compound; space group; system; functional; shortest Ta–Te separation, defect charge +3 [Å]; shortest Ta–Te separation, defect charge +2 [Å]; shortest Ta–Te separation, defect charge +1 [Å]; shortest Ta–Te separation, defect charge 0 [Å]; shortest Ta–Te separation, defect charge -1 [Å]
trigonal Te; P3121; interstitial Ta; DD-RSH-CAM; 2.64; 2.64; 2.59; 2.64; 2.61